Formula, Space group, System, Theory, Result
Cd6RuPtC2, P4/mmm, -, MACE-MPA-0 (machine-learned potential), frequency of the lowest Γ-point optical mode (negative values denote imaginary frequencies) -36.56 cm^-1
TlLiI2, P4/mmm, -, DFT (PBEsol), frequency of the lowest Γ-point optical mode (negative values denote imaginary frequencies) -123.6 cm^-1
orthorhombic ordered Ga₀.₇₅Al₀.₂₅P₀.₇₅Sb₀.₂₅, "Amm2, #38", -, DFT (PBE), frequency of the lowest Γ-point optical mode (negative values denote imaginary frequencies) 56.66 cm^-1
cubic perovskite CsCdF3, Pm-3m, -, DFT (PBEsol), frequency of the lowest Γ-point optical mode (negative values denote imaginary frequencies) 78.69 cm^-1
cubic tungsten trioxide, "Pm-3m, #221", at the lattice parameters of ReO₃, DFT (PBE), frequency of the lowest Γ-point optical mode (negative values denote imaginary frequencies) -248.2 cm^-1
cubic hafnium scandium nitride HfSc₃N₄, "Pm-3m, #221", "+3% strain along the [001] axis, no transverse cell relaxation", DFT (PBE), frequency of the lowest Γ-point optical mode (negative values denote imaginary frequencies) 165.0 cm^-1
trigonal calcium cadmium antimonide CaCd₂Sb₂, "P-3m1, #164", -, DFT (PBEsol), frequency of the lowest Γ-point optical mode (negative values denote imaginary frequencies) 43.58 cm^-1
trigonal ordered Ge₀.₆₂₅Si₀.₃₇₅, "P3m1, #156", -, PET-MAD-S 1.6 (machine-learned potential), frequency of the lowest Γ-point optical mode (negative values denote imaginary frequencies) 56.48 cm^-1
tetragonal barium platinum silicide BaPtSi₃, "I4mm, #107", under uniaxial strain of -0.5% in the [001] direction, PET-MAD-S 1.6 (machine-learned potential), frequency of the lowest Γ-point optical mode (negative values denote imaginary frequencies) 115.2 cm^-1
trigonal scandium yttrium aluminum nitride ScYAlN₃, "P3m1, #156", -, MACE-MPA-0+D3(BJ) (machine-learned potential), frequency of the lowest Γ-point optical mode (negative values denote imaginary frequencies) 140.8 cm^-1
2H-tungsten diselenide, -, "under biaxial strain of +3% in the (0001) plane, other dimensions fixed", GFN1-xTB (tight binding), frequency of the lowest Γ-point optical mode (negative values denote imaginary frequencies) 18.67 cm^-1
cubic intermetallic La₃Sn, "Pm-3m, #221", -, PET-OMat-S (machine-learned potential), frequency of the lowest Γ-point optical mode (negative values denote imaginary frequencies) 70.53 cm^-1
rhombohedral tantalum niobium nitride Ta₂NbN₃, "R32, #155", "(10-10) biaxial strain, ε = -0.8%", r2SCAN meta-GGA, frequency of the lowest Γ-point optical mode (negative values denote imaginary frequencies) 220.8 cm^-1
tetragonal ordered PbHf₀.₅Zr₀.₅O₃, "P4/mmm, #123", at p = 9 GPa, MACE-MPA-0+D3(BJ) (machine-learned potential), frequency of the lowest Γ-point optical mode (negative values denote imaginary frequencies) -117.7 cm^-1
orthorhombic sodium tantalate, "Pnma, #62", -, DFT (PBEsol), frequency of the lowest Γ-point optical mode (negative values denote imaginary frequencies) 60.62 cm^-1; average electronic part of the relative permittivity 5.340; polarization-averaged long-wavelength refractive index 2.311
InGaAl2O6, Cm, -, SevenNet-l3i5 (machine-learned potential), frequency of the lowest Γ-point optical mode (negative values denote imaginary frequencies) 101.8 cm^-1
tetragonal Fe₄Co₄CN, "P4/mmm, #123", -, MACE-MPA-0 (machine-learned potential), frequency of the lowest Γ-point optical mode (negative values denote imaginary frequencies) 104.6 cm^-1
YTaO4, I-4m2, -, MACE-MPA-0+D3(BJ) (machine-learned potential), frequency of the lowest Γ-point optical mode (negative values denote imaginary frequencies) 38.69 cm^-1
2H-CuGaO2, P63/mmc, -, MACE-MPA-0+D3(BJ) (machine-learned potential), frequency of the lowest Γ-point optical mode (negative values denote imaginary frequencies) 48.39 cm^-1
orthorhombic platinum nickel silicide PtNiSi₂, "Pmc2₁, #26", at p = 5 GPa, PET-OMAD-S (machine-learned potential), frequency of the lowest Γ-point optical mode (negative values denote imaginary frequencies) 80.83 cm^-1
PbSi5N8, Pm, -, GFN1-xTB (tight binding), frequency of the lowest Γ-point optical mode (negative values denote imaginary frequencies) 70.31 cm^-1
cubic BYNO, "Fm-3m, #225", "-4.5% strain along the [111] axis, no transverse cell relaxation", MACE-MPA-0 (machine-learned potential), frequency of the lowest Γ-point optical mode (negative values denote imaginary frequencies) -116.0 cm^-1
MoIrCoNi, Pmmm, -, SevenNet-l3i5 (machine-learned potential), frequency of the lowest Γ-point optical mode (negative values denote imaginary frequencies) 56.66 cm^-1
NaCa2LaTi4O12, P-42m, -, DFT (PBE), frequency of the lowest Γ-point optical mode (negative values denote imaginary frequencies) -153.4 cm^-1
Ta7W, Im-3m, -, EAM (force field), frequency of the lowest Γ-point optical mode (negative values denote imaginary frequencies) 77.14 cm^-1
orthorhombic ordered Si₀.₅Ge₀.₅, "Pmma, #51", "(100) biaxial strain, ε = -2.4%", DFT (PBE), frequency of the lowest Γ-point optical mode (negative values denote imaginary frequencies) 90.94 cm^-1
orthorhombic niobium selenide Nb₂Se₅, "Cmmm, #65", -, DFT (PBE), frequency of the lowest Γ-point optical mode (negative values denote imaginary frequencies) -64.15 cm^-1
cubic intermetallic Cd₃In, "Pm-3m, #221", -, PET-OMat-S (machine-learned potential), frequency of the lowest Γ-point optical mode (negative values denote imaginary frequencies) 47.55 cm^-1
vanadium disulfide, -, "sheet, uniaxial ΔL/L0 = +1.5% along the in-plane direction orthogonal to a shortest lattice vector", DFT (PBEsol), frequency of the lowest Γ-point optical mode (negative values denote imaginary frequencies) 247.7 cm^-1
Ti2N2ClBr, Pmm2, +1.5% biaxial strain in the (001) plane, PBE+D3(BJ), frequency of the lowest Γ-point optical mode (negative values denote imaginary frequencies) 78.83 cm^-1
trigonal calcium zinc phosphide CaZn₂P₂, "P-3m1, #164", "(0001) biaxial strain, ε = +2%", DFT (PBEsol), frequency of the lowest Γ-point optical mode (negative values denote imaginary frequencies) 86.17 cm^-1
Ag3VO4, C2/c, "-2.25% biaxial strain in the (001) plane, other dimensions held", r2SCAN meta-GGA, frequency of the lowest Γ-point optical mode (negative values denote imaginary frequencies) 41.05 cm^-1; average electronic part of the relative permittivity 6.073; polarization-averaged long-wavelength refractive index 2.464